Calculated properties

Compound; Space group; Theory; Remark; Net moment [μB per atom]
As4S4; C2/c, #15; r²SCAN+D4; -; 0.00
BaSrCo2O5; P4/mmm; r²SCAN+U; -; 0.00
Cr2O8Rb2Sr; R-3m, #166; DFT (r2SCAN); -; 0.00
AgLu2Se4Tl; R-3m, #166; r²SCAN+rVV10; -; 0.00
Nowotny–Juza AsLiZn; -; r²SCANh; -; 0.00
CaSc3Si5Zr; Ama2, #40; DFT (PBE); -; 0.00
Ti4Fe3; P6/mmm; DFT (PBE); -; 0.00
CaBi2Al2O7; R32; DFT (r2SCAN); -; 0.00
BaCo2O3; Imm2, #44; r²SCAN+U+rVV10; -; 0.00
H3MnRb; P63/mmc, #194; r²SCAN+rVV10; -; 0.00
NiTcO3; R-3; r²SCAN+U; -; 0.40
Pt2Si2U; P4/nmm, #129; DFT (r2SCAN); -; 0.00
Na2FeTeO6; P21/c; DFT (r2SCAN); -; 0.00
ordered VI0.5Br1.5; Pc, #7; DFT (r2SCAN); -; 1.00
Sr3PF3; Pm-3m; r²SCAN+rVV10; -; 0.00
AlLi3O5Si; Cm, #8; DFT (r2SCAN); -; 0.00
B2Os4Ta3W; P4/mbm, #127; DFT (PBE); -; 0.00
H4RuSr2; I4/mmm, #139; r²SCANh; -; 0.00
BeN2Si; P-4m2, #115; DFT (PBE); -; 0.00
Mn5O12Y3; Pm, #6; DFT (r2SCAN); the magnetic order is undecided; 0.20
SrSO4·H2O; C2/c; r²SCAN+rVV10; -; 0.00
Al2Be2O5; C2/c, #15; DFT (r2SCAN); -; 0.00
O4SSr; I41/a, #88; DFT (r2SCAN); -; 0.00
K2PtCl6-type I6Rb2Zr; -; r²SCAN+rVV10; -; 0.00
KP4N7; Pnma; DFT (r2SCAN); -; 0.00
LiSbY; P63/mmc, #194; DFT (r2SCAN); -; 0.00
B4CoFe2Mn; Imm2, #44; DFT (r2SCAN); -; 0.00
PtSi3Sr; I4mm, #107; DFT (r2SCAN); -; 0.00
O2RbTl; R-3m, #166; hybrid DFT (HSE06); -; 0.00
Al2W7; P-3m1, #164; DFT (r2SCAN); -; 0.00
NaLiAs2S4; P1; DFT (r2SCAN); -; 0.00
C4Hf3Ta; R-3m, #166; DFT (r2SCAN); -; 0.00